A (110)-oriented surface of In2AlAs3 (Cmc21) (4.1 Å film) was studied in r²SCAN+rVV10+SOC (remark: doubtful: it includes the strain energy of another functional's geometry), where its surface energy σ equals 0.61 J/m².

Within PBEsol, the (001) surface of BaNi3Ga2 (P-1) (13.9 Å film) is found to have an average DOS within approximately ±0.2 eV of the Fermi level of 0.710 states/eV per atom.